CH3CH(CH3)OH* → CH3CH(CH2)OH* + H* on EtCp-precovered Ru(0001) (1.9 EtCp/nm²), cell cross-section 1.59 nm^2 | RPBE//rev-vdW-DF2 (remark: the clean surface's cell may differ in width) | energy of the transition state less that on the clean surface, both relative to the gas 1.10 eV
reaction Ir(MeCp)(chd)* → Ir(cyclo[CH2CHCHCHCHCH])(MeCp)* + H* on Ir(111) precovered with 1.2 (MeCp) per nm², 1.61 nm² cell, chd: 1,3-cyclohexadiene | optB88-vdW//rev-vdW-DF2 (remark: the same calculation in rev-vdW-DF2 missed its lab check on clean surfaces' barriers; it binds differently on the clean surface) | energy of the transition state less that on the clean surface, both relative to the gas 0.29 eV
the reaction Mo((CH3)3CN)2(N(CH3)2)2* → Mo((CH3)3CN)(N(CH3)2)2* + (CH3)3CN* on Mo(110) precovered with 3.4 N(CH3)2 per nm², 1.75 nm² cell | RPBE//rev-vdW-DF2 (remark: it binds differently on the clean surface) | energy of the transition state less that on the clean surface, both relative to the gas 6.88 eV
dissociation of adsorbed Si2H6 into adsorbed SiH3SiH2 and H on Mo-covered, Si-terminated tetragonal MoSi2(112) (19.4 Mo nm⁻²), cell cross-section 1.24 nm^2 | rev-vdW-DF2 (remark: this method missed its lab check on clean surfaces' barriers; the surface itself rearranges; the layer rearranges into a lower form than its reference; only an estimate, as no saddle converged; it binds differently on the clean surface) | energy of the transition state less that on the clean surface, both relative to the gas -3.28 eV
the reaction Ni(CO)4* → Ni(CO)3* + CO* on Al/Ni-terminated NiAl(110) precovered with 22.4 Ni per nm², 0.94 nm² cell | optB88-vdW//rev-vdW-DF2 (remark: the same calculation in rev-vdW-DF2 missed its lab check on clean surfaces' barriers; it binds differently on the clean surface) | energy of the transition state less that on the clean surface, both relative to the gas -1.91 eV
the reaction Rh(CH2CHCH2)3* + H* → Rh(CH2CHCH2)2* + CH3CHCH2* on Rh(111) precovered with 5.1 H per nm², 1.57 nm² cell | RPBE//rev-vdW-DF2 (remark: a lower path, on which other bonds change too, may exist; only an estimate, as no saddle converged; the clean surface's cell may differ in width; the clean surface's value is doubtful) | energy of the transition state less that on the clean surface, both relative to the gas 0.09 eV
Al(CH3)3_ads → Al(CH3)2_ads + CH3_ads on CuAl2(001) (θ phase, Al termination, 8.2 preadsorbed Cl/nm²), cell cross-section 1.46 nm^2 | RPBE//rev-vdW-DF2 (remark: the surface itself rearranges; the layer rearranges into a higher form than its reference, and a lower one may exist; it binds differently on the clean surface) | energy of the transition state less that on the clean surface, both relative to the gas 1.32 eV
reaction Ti(cyclo[CCHCHCHCH])* → Ti* + cyclo[CCHCHCHCH]* on Si-terminated C54-TiSi2(111) precovered with 2.2 Ti(Cp) per nm², cell cross-section 1.82 nm^2 | RPBE//rev-vdW-DF2 (remark: only an estimate, as no saddle converged; the clean surface's cell may differ in width) | energy of the transition state less that on the clean surface, both relative to the gas 1.45 eV
the reaction Si2H6* → 2 SiH3* on Ni/Si-terminated NiSi(111) precovered with 2.6 Si per nm², 1.16 nm² cell | RPBE//rev-vdW-DF2 (remark: it binds differently on the clean surface) | energy of the transition state less that on the clean surface, both relative to the gas 0.29 eV
reaction Co(NO)* → Co* + NO* on Si-terminated CoSi2(111) precovered with 2.7 Co per nm², cell cross-section 1.12 nm^2 | r²SCAN+rVV10//rev-vdW-DF2 (remark: the same calculation in rev-vdW-DF2 missed its lab check on clean surfaces' barriers; the program warned about an electronic state) | energy of the transition state less that on the clean surface, both relative to the gas 0.77 eV